Calculated properties

formula, symmetry, system, functional, result
rhombohedral LuFClI, R3m, -, PBEsol+D3(BJ), wavenumber of the lowest-lying optical phonon at the Brillouin zone centre (negative if imaginary) 87.25 cm-1
orthorhombic MoPd3, Pmm2, -, PET-OMAD-S (machine-learned potential), wavenumber of the lowest-lying optical phonon at the Brillouin zone centre (negative if imaginary) 79.54 cm-1
tetragonal LaFe2C2, I4/mmm, under biaxial strain of +3% in the (001) plane, GGA-PBEsol, wavenumber of the lowest-lying optical phonon at the Brillouin zone centre (negative if imaginary) 100.5 cm-1
NbSi2C3, I-4m2, -, GGA-PBEsol, wavenumber of the lowest-lying optical phonon at the Brillouin zone centre (negative if imaginary) 160.1 cm-1; basal-plane resistivity due to electron-phonon scattering at 300 K 73.89 micro-ohm cm; c-axis ρe-ph at 300 K 210.3 micro-ohm cm; e-ph coupling constant 1.006; electron mean free path λ (300 K) 1.981 nm